{"formula": "Y4PtTe2Se", "sg": "P2/m", "xc": "r2SCAN+rVV10", "ρ × λ (worst axis) [×10⁻¹⁶ Ω m²]": 43.5}
{"formula": "CuY7S5", "sg": "Cmcm, No. 63", "xc": "r2SCAN", "ρ × λ (worst axis) [×10⁻¹⁶ Ω m²]": 32.8}
{"formula": "Pd3Mn2Ge", "sg": "C2/m, No. 12", "xc": "r2SCAN", "ρ × λ (worst axis) [×10⁻¹⁶ Ω m²]": 31.1}
{"formula": "Zn8Ag", "sg": "C2/m, No. 12", "xc": "r2SCAN", "ρ × λ (worst axis) [×10⁻¹⁶ Ω m²]": 13.9}